Calculated properties

α-aluminum oxide [R-3c], Ag at an interstitial site
functional: DD-RSH-CAM
remark: this charge state isn't settled
distance from the Ag atom to its nearest neighbour, Al (charge -2): 2.20 Å
distance from the Ag atom to its nearest neighbour, Al (charge -3): 2.28 Å